Relaxed structures from a DFT study of the reaction O-GaEt2* + O → O-GaEt(CH2CH2)* + OH (hydrogen abstraction by a radical; following O-H* + GaEt3 → O-GaEt2* + C2H6; the grafted Ga is bonded to one O and one OH of the surface) on hydroxylated β-Ga2O3(010), with 5.8 terminal OH and 5.8 bridging OH per nm²

They can include metastable forms and reference structures, such as a clean host or a free molecule. Learned potentials proposed many of the starting structures, and made any amorphous part.

A slab (C4Ga49H40O88, net moment 1 μB), relaxed in r2SCAN+rVV10 with the first 64 atoms held:
181
Lattice="11.595 0 0 -2.9132 11.8541 0 0 0 27.5" pbc="T T F"
H 0.086 2.013 6
H 5.876 2.017 6.003
H 3.481 5.823 6.08
H 9.279 5.826 6.08
H 0.776 6.104 6.14
H 6.575 6.106 6.142
H 3.143 9.469 6.338
H 8.938 9.467 6.337
O 2.661 6.245 6.366
O 8.458 6.245 6.366
O -0.102 5.953 6.536
O 5.697 5.956 6.538
O 2.764 10.25 6.752
O 8.56 10.249 6.75
O -0.211 1.915 6.909
O 5.583 1.913 6.912
H -0.789 7.461 7.334
H 5.008 7.463 7.335
H 4.661 0.448 7.402
H 10.461 0.448 7.402
H -1.98 11.414 7.382
H 3.818 11.414 7.382
H 4.384 3.201 7.571
H 10.173 3.206 7.567
Ga 0.117 4.928 8.009
Ga 5.914 4.929 8.009
Ga 2.827 6.977 7.999
Ga 8.624 6.977 8
O 1.466 0.061 8.066
O 7.262 0.062 8.067
O -1.32 7.886 8.054
O 4.476 7.888 8.054
O 1.3 11.826 8.138
O 7.098 11.827 8.137
O 1.547 3.789 8.156
O 7.344 3.789 8.156
O 4.306 3.982 8.152
O 10.102 3.982 8.155
O 1.374 8.075 8.206
O 7.172 8.075 8.206
Ga 1.709 9.922 8.244
Ga 7.506 9.922 8.244
Ga 1.116 1.959 8.26
Ga 6.912 1.959 8.261
Ga 2.921 4.041 9.534
Ga 8.717 4.042 9.535
Ga 4.236 1.048 9.644
Ga 10.034 1.049 9.644
O 2.686 2.036 9.598
O 8.483 2.036 9.598
O 0.06 5.902 9.586
O 5.857 5.903 9.587
O 2.857 5.961 9.554
O 8.654 5.961 9.554
Ga -0.03 7.827 9.558
Ga 5.768 7.827 9.558
O 0.17 9.834 9.603
O 5.967 9.835 9.604
Ga -1.381 10.825 9.586
Ga 4.416 10.825 9.586
O 2.834 9.941 9.747
O 8.632 9.941 9.747
O 0.026 1.931 9.768
O 5.823 1.93 9.769
O 4.152 3.975 11.045
O 9.948 3.984 11.047
O -1.298 7.878 11.042
O 4.504 7.879 11.039
O 1.541 3.847 11.133
O 7.341 3.85 11.129
Ga -0.034 4.839 11.069
Ga 5.762 4.836 11.068
Ga 2.897 7.004 11.07
Ga 8.691 6.994 11.088
O 1.329 8.016 11.139
O 7.127 8.01 11.139
O 4.275 0.045 11.188
O 10.072 0.046 11.185
Ga 1.33 1.869 11.217
Ga 7.129 1.869 11.221
Ga 1.552 9.99 11.213
Ga 7.347 9.99 11.209
O -1.398 11.814 11.154
O 4.397 11.813 11.158
Ga 2.988 4.039 12.56
Ga 8.78 4.048 12.561
O 0.053 5.91 12.568
O 5.847 5.898 12.57
O 2.811 5.953 12.582
O 8.614 5.963 12.615
Ga -0.14 7.821 12.565
Ga 5.676 7.812 12.563
O 5.889 9.793 12.645
Ga 4.357 1.065 12.73
Ga 10.151 1.064 12.727
O 0.174 1.918 12.737
O 5.97 1.927 12.741
O 2.779 2.061 12.659
O 8.576 2.064 12.656
O 0.088 9.793 12.653
O 2.712 9.943 12.747
O 8.506 9.937 12.738
Ga -1.479 10.811 12.705
Ga 4.326 10.816 12.716
O 4.293 4.014 14.004
O 10.095 4.02 13.99
O -1.426 7.831 14.047
O 4.384 7.829 14.008
Ga 0.087 4.903 14.088
Ga 5.883 4.899 14.097
Ga 2.802 6.942 14.128
O 10.047 0.025 14.238
O 1.631 3.907 14.17
O 7.432 3.909 14.16
Ga 8.594 6.908 14.206
O 1.253 7.944 14.159
O 7.047 7.928 14.182
Ga 7.238 9.948 14.219
Ga 1.453 9.961 14.23
O 4.271 0.032 14.25
Ga 1.409 1.892 14.254
Ga 7.215 1.911 14.258
O -1.418 11.824 14.253
O 4.356 11.842 14.261
Ga 3.205 3.992 15.514
Ga 9.032 4.015 15.517
Ga -0.27 7.843 15.507
Ga 5.485 7.848 15.531
O 0.046 1.919 15.64
O 5.829 1.972 15.649
O 2.787 2.163 15.632
O 8.597 2.184 15.637
O 5.903 5.95 15.637
O 0.099 5.972 15.615
O 0.049 9.687 15.585
O 5.813 9.698 15.55
O 2.838 5.874 15.666
O 8.538 9.909 15.707
Ga 4.219 1.03 15.812
Ga 10.011 1.016 15.805
O 8.692 5.876 15.758
O 2.734 9.907 15.752
Ga -1.403 10.794 15.788
Ga 4.387 10.816 15.805
H -0.075 2.744 16.164
H 5.761 2.754 16.228
H -0.342 5.434 16.322
H 5.419 5.454 16.344
H 3.366 6.412 16.342
H 8.017 10.328 16.436
H 2.198 10.347 16.458
O 10.484 3.981 16.765
O 4.531 4.048 16.871
O 4.331 7.528 16.962
O -1.214 7.706 17.164
H 3.875 8.311 17.285
H 6.996 8.686 17.263
O 1.513 11.846 17.276
O 7.32 11.827 17.265
O 4.567 11.541 17.44
Ga 8.701 6.686 17.505
O -1.236 11.445 17.461
H 0.875 0.049 17.742
H 6.666 0.111 17.735
H 10.254 3.92 17.695
H -1.204 8.532 17.664
H 0.633 11.685 17.663
H 6.447 11.673 17.67
H 4.23 4.013 17.782
C 7.383 8.044 18.054
H 6.527 7.504 18.468
H 8.731 4.364 18.731
H 8.789 9.588 18.728
C 8.991 5.385 19.035
C 8.013 8.933 19.135
H -0.408 4.999 19.232
C -1.273 5.514 19.633
H 7.27 9.589 19.597
H 8.21 5.703 19.733
H 8.466 8.342 19.937
H -1.072 6.309 20.339

A slab (C4Ga49H40O88, net moment 1 μB), relaxed in r2SCAN+rVV10 with the first 64 atoms held:
181
Lattice="11.595 0 0 -2.9132 11.8541 0 0 0 27.5" pbc="T T F"
H 0.086 2.013 6
H 5.876 2.017 6.003
H 3.481 5.823 6.08
H 9.279 5.826 6.08
H 0.776 6.104 6.14
H 6.575 6.106 6.142
H 3.143 9.469 6.338
H 8.938 9.467 6.337
O 2.661 6.245 6.366
O 8.458 6.245 6.366
O -0.102 5.953 6.536
O 5.697 5.956 6.538
O 2.764 10.25 6.752
O 8.56 10.249 6.75
O -0.211 1.915 6.909
O 5.583 1.913 6.912
H -0.789 7.461 7.334
H 5.008 7.463 7.335
H 4.661 0.448 7.402
H 10.461 0.448 7.402
H -1.98 11.414 7.382
H 3.818 11.414 7.382
H 4.384 3.201 7.571
H 10.173 3.206 7.567
Ga 0.117 4.928 8.009
Ga 5.914 4.929 8.009
Ga 2.827 6.977 7.999
Ga 8.624 6.977 8
O 1.466 0.061 8.066
O 7.262 0.062 8.067
O -1.32 7.886 8.054
O 4.476 7.888 8.054
O 1.3 11.826 8.138
O 7.098 11.827 8.137
O 1.547 3.789 8.156
O 7.344 3.789 8.156
O 4.306 3.982 8.152
O 10.102 3.982 8.155
O 1.374 8.075 8.206
O 7.172 8.075 8.206
Ga 1.709 9.922 8.244
Ga 7.506 9.922 8.244
Ga 1.116 1.959 8.26
Ga 6.912 1.959 8.261
Ga 2.921 4.041 9.534
Ga 8.717 4.042 9.535
Ga 4.236 1.048 9.644
Ga 10.034 1.049 9.644
O 2.686 2.036 9.598
O 8.483 2.036 9.598
O 0.06 5.902 9.586
O 5.857 5.903 9.587
O 2.857 5.961 9.554
O 8.654 5.961 9.554
Ga -0.03 7.827 9.558
Ga 5.768 7.827 9.558
O 0.17 9.834 9.603
O 5.967 9.835 9.604
Ga -1.381 10.825 9.586
Ga 4.416 10.825 9.586
O 2.834 9.941 9.747
O 8.632 9.941 9.747
O 0.026 1.931 9.768
O 5.823 1.93 9.769
O 4.15 3.975 11.047
O -1.296 7.879 11.041
O 4.502 7.88 11.036
O 1.54 3.847 11.133
O 7.341 3.85 11.137
O 9.943 3.985 11.062
Ga -0.038 4.839 11.072
Ga 5.763 4.834 11.069
Ga 2.896 7.003 11.069
Ga 8.692 6.997 11.08
O 1.329 8.015 11.139
O 7.124 8.009 11.134
O 4.274 0.048 11.189
O 10.073 0.046 11.184
Ga 1.328 1.87 11.218
Ga 7.129 1.875 11.222
Ga 1.551 9.992 11.212
Ga 7.345 9.99 11.204
O -1.401 11.815 11.155
O 4.398 11.817 11.156
Ga 2.982 4.039 12.559
Ga 8.783 4.051 12.594
O 0.043 5.903 12.576
O 5.839 5.896 12.573
O 2.806 5.952 12.581
O 8.609 5.968 12.604
Ga -0.132 7.819 12.562
Ga 5.673 7.81 12.556
O 0.093 9.797 12.65
O 5.887 9.793 12.638
Ga 4.359 1.066 12.731
Ga 10.149 1.067 12.724
O 0.169 1.927 12.739
O 5.972 1.926 12.747
O 2.776 2.06 12.662
O 8.577 2.066 12.657
O 2.712 9.945 12.744
O 8.509 9.924 12.728
Ga -1.48 10.805 12.702
Ga 4.325 10.818 12.711
O 4.283 4.016 14.009
O 4.376 7.835 14.002
O -1.416 7.855 14.037
O 10.045 4.049 14.059
Ga 0.057 4.89 14.097
Ga 5.877 4.895 14.098
Ga 2.796 6.943 14.124
O 1.256 7.952 14.15
O 10.064 0.01 14.225
O 1.619 3.907 14.177
O 7.42 3.91 14.186
Ga 8.602 6.934 14.172
O 7.038 7.931 14.165
Ga 7.237 9.943 14.204
Ga 1.454 9.96 14.228
O 4.27 0.031 14.253
Ga 1.409 1.888 14.254
Ga 7.231 1.911 14.259
O -1.421 11.816 14.255
O 4.361 11.838 14.259
Ga 3.186 3.992 15.511
Ga -0.266 7.837 15.504
Ga 5.482 7.852 15.512
O 0.058 1.914 15.644
O 2.788 2.157 15.63
O 8.626 2.155 15.605
Ga 8.971 4.036 15.634
O 0.125 5.986 15.605
O 5.901 5.952 15.641
O 0.054 9.678 15.598
O 5.821 9.699 15.554
O 5.839 1.959 15.659
O 2.845 5.886 15.666
O 8.71 5.957 15.733
O 8.546 9.873 15.688
Ga 4.222 1.029 15.812
Ga 10.033 1 15.789
O 2.739 9.905 15.75
Ga -1.403 10.782 15.786
Ga 4.392 10.818 15.803
H -0.088 2.761 16.132
H 5.779 2.744 16.229
H -0.309 5.438 16.312
H 5.393 5.476 16.34
H 3.375 6.41 16.343
H 8.022 10.266 16.425
H 2.201 10.337 16.458
O 10.571 4.014 16.751
O 4.491 4.054 16.886
O 4.373 7.54 16.979
O -1.174 7.664 17.205
H 3.922 8.326 17.304
H 6.907 8.691 17.338
O 1.499 11.848 17.283
O 7.327 11.829 17.266
Ga 8.658 6.757 17.449
O 4.561 11.528 17.448
O -1.265 11.4 17.474
H 6.653 0.092 17.737
H 10.409 3.909 17.691
H 6.826 4.118 17.68
H -1.178 8.507 17.676
H 0.616 11.681 17.659
H 6.451 11.669 17.659
H -2.077 11.849 17.744
H 4.165 3.988 17.787
H 8.269 3.019 17.943
C 7.88 4.032 17.926
C 7.536 8.249 18.112
H 8.24 9.05 18.371
C 8.505 5.121 18.667
H 9.449 4.862 19.148
H 5.975 7.093 19.101
C 6.68 7.896 19.326
H 7.833 5.537 19.425
H 6.088 8.757 19.647
H 7.289 7.586 20.179

A slab (C4Ga49H40O88, net moment 1 μB), relaxed in r2SCAN+rVV10 with the first 64 atoms held:
181
Lattice="11.595 0 0 -2.9132 11.8541 0 0 0 27.5" pbc="T T F"
H 0.086 2.013 6
H 5.876 2.017 6.003
H 3.481 5.823 6.08
H 9.279 5.826 6.08
H 0.776 6.104 6.14
H 6.575 6.106 6.142
H 3.143 9.469 6.338
H 8.938 9.467 6.337
O 2.661 6.245 6.366
O 8.458 6.245 6.366
O -0.102 5.953 6.536
O 5.697 5.956 6.538
O 2.764 10.25 6.752
O 8.56 10.249 6.75
O -0.211 1.915 6.909
O 5.583 1.913 6.912
H -0.789 7.461 7.334
H 5.008 7.463 7.335
H 4.661 0.448 7.402
H 10.461 0.448 7.402
H -1.98 11.414 7.382
H 3.818 11.414 7.382
H 4.384 3.201 7.571
H 10.173 3.206 7.567
Ga 0.117 4.928 8.009
Ga 5.914 4.929 8.009
Ga 2.827 6.977 7.999
Ga 8.624 6.977 8
O 1.466 0.061 8.066
O 7.262 0.062 8.067
O -1.32 7.886 8.054
O 4.476 7.888 8.054
O 1.3 11.826 8.138
O 7.098 11.827 8.137
O 1.547 3.789 8.156
O 7.344 3.789 8.156
O 4.306 3.982 8.152
O 10.102 3.982 8.155
O 1.374 8.075 8.206
O 7.172 8.075 8.206
Ga 1.709 9.922 8.244
Ga 7.506 9.922 8.244
Ga 1.116 1.959 8.26
Ga 6.912 1.959 8.261
Ga 2.921 4.041 9.534
Ga 8.717 4.042 9.535
Ga 4.236 1.048 9.644
Ga 10.034 1.049 9.644
O 2.686 2.036 9.598
O 8.483 2.036 9.598
O 0.06 5.902 9.586
O 5.857 5.903 9.587
O 2.857 5.961 9.554
O 8.654 5.961 9.554
Ga -0.03 7.827 9.558
Ga 5.768 7.827 9.558
O 0.17 9.834 9.603
O 5.967 9.835 9.604
Ga -1.381 10.825 9.586
Ga 4.416 10.825 9.586
O 2.834 9.941 9.747
O 8.632 9.941 9.747
O 0.026 1.931 9.768
O 5.823 1.93 9.769
O 4.151 3.977 11.047
O -1.295 7.88 11.041
O 4.503 7.879 11.037
O 1.54 3.848 11.133
O 7.341 3.85 11.136
O 9.944 3.984 11.059
Ga -0.038 4.84 11.073
Ga 5.764 4.836 11.071
Ga 2.896 7.004 11.069
Ga 8.693 6.999 11.077
O 1.329 8.015 11.139
O 7.125 8.01 11.135
O 4.274 0.048 11.189
O 10.073 0.045 11.183
Ga 1.328 1.871 11.218
Ga 7.128 1.874 11.222
Ga 1.552 9.993 11.213
Ga 7.345 9.989 11.206
O -1.401 11.816 11.155
O 4.397 11.816 11.156
Ga 2.983 4.041 12.56
Ga 8.784 4.048 12.589
O 0.042 5.905 12.576
O 5.842 5.898 12.575
O 2.805 5.954 12.582
O 8.611 5.965 12.599
Ga -0.131 7.821 12.562
Ga 5.672 7.811 12.56
O 5.887 9.792 12.64
Ga 4.357 1.065 12.732
Ga 10.15 1.066 12.723
O 0.17 1.926 12.738
O 5.971 1.925 12.745
O 2.777 2.062 12.661
O 8.576 2.064 12.656
O 0.093 9.798 12.651
O 2.712 9.945 12.746
O 8.509 9.926 12.731
Ga -1.48 10.806 12.702
Ga 4.326 10.818 12.712
O 4.284 4.019 14.009
O 10.053 4.039 14.049
O 4.378 7.833 14.006
O -1.42 7.858 14.035
Ga 0.057 4.894 14.099
Ga 5.878 4.896 14.101
Ga 2.795 6.944 14.126
O 10.062 0.011 14.225
O 1.618 3.909 14.177
O 7.42 3.907 14.18
Ga 8.6 6.932 14.164
O 7.04 7.933 14.17
O 1.253 7.953 14.152
Ga 7.239 9.942 14.21
Ga 1.454 9.96 14.23
O 4.27 0.031 14.255
Ga 1.409 1.891 14.253
Ga 7.228 1.91 14.256
O -1.419 11.82 14.251
O 4.36 11.838 14.259
Ga 3.187 3.995 15.512
Ga -0.277 7.842 15.505
Ga 5.48 7.853 15.522
O 0.058 1.911 15.646
O 2.789 2.16 15.629
O 8.622 2.155 15.609
Ga 8.976 4.026 15.618
O 0.115 5.992 15.609
O 5.902 5.954 15.645
O 0.052 9.68 15.602
O 5.819 9.699 15.555
O 5.839 1.965 15.655
O 2.839 5.884 15.665
O 8.712 5.935 15.712
O 8.545 9.895 15.704
Ga 4.223 1.034 15.814
Ga 10.031 1 15.788
O 2.738 9.907 15.754
Ga -1.399 10.792 15.785
Ga 4.391 10.819 15.804
H -0.089 2.759 16.133
H 5.788 2.745 16.234
H -0.32 5.442 16.314
H 5.395 5.472 16.343
H 3.369 6.415 16.342
H 8.022 10.314 16.43
H 2.202 10.346 16.46
O 10.566 4.01 16.746
O 4.492 4.056 16.887
O 4.347 7.538 16.972
O -1.218 7.675 17.192
H 3.882 8.323 17.278
H 6.975 8.783 17.346
O 7.322 11.823 17.263
O 1.513 11.852 17.282
Ga 8.635 6.737 17.418
O 4.564 11.539 17.444
O -1.242 11.444 17.46
H 0.872 0.062 17.726
H 6.655 0.1 17.735
H 10.397 3.907 17.685
H -1.221 8.508 17.68
H 0.63 11.688 17.661
H 6.444 11.669 17.656
H 4.164 4.013 17.789
H 6.822 4.136 17.764
H 8.276 3.036 17.97
C 7.883 4.048 17.981
C 7.391 8.107 18.092
H 6.545 7.565 18.523
C 8.541 5.139 18.692
H 8.855 9.6 18.753
H 9.498 4.876 19.145
C 8.092 8.939 19.174
H 7.902 5.579 19.466
H 7.383 9.586 19.696
H 8.574 8.311 19.93
